Computed values

formula  space group  system  theory  calculated band gap [eV]
GaNi₂As(1 0 0) slab  Pmn2₁  6.9 Å thick film  GGA-PBEsol  0.00
AgNa₃O₂  R3̄c  -  PBE+U  1.81